According to DFT-r2SCAN, tetragonal BeCu2SiTe4 (space group I-4, tetragonal) has a r2SCAN high-frequency relative permittivity of 10.47.
According to DFT-r2SCAN, the (100) surface of Sr3Ga4O9 (space group P-1) has an ionisation energy of 5.33 eV.
At the r2SCAN+rVV10 level, rhombohedral ordered Ba0.5Ca0.5Te (space group R-3m, rhombohedral) shows a density ρ of 4.82 g/cm^3, a decomposition energy (negative if stable) of 25 meV per atom and a cohesive energy of 4.36 eV atom⁻¹.
According to HSE06 with spin-orbit coupling where it matters, averaged at 300 K, over all directions, tetragonal In2AgSbTe2 (space group I-4m2, tetragonal) has an average hole effective mass (HSE06) of 0.41 m_e.